Calculated properties

CuSbP2Se6 monolayer isostructural with monolayer CuInP2S6, fixed-lattice uniform reversal by r2SCAN (remark: not checked against measurements) → ferroelectric switching barrier 93.29 meV per 10-atom cell